Calculated properties

crystal & symmetry & system & method & computed band gap [eV] \\
\hline
MgSn₅O₆ & Pm, No. 6 & P = 2.5 GPa & GGA-PBE & 0.7 \\
AlInGa₂S₆ & R3, No. 146 & +5.4% [0001]/[11̄00] shear strain & PBE+D3(BJ) & 1.0 \\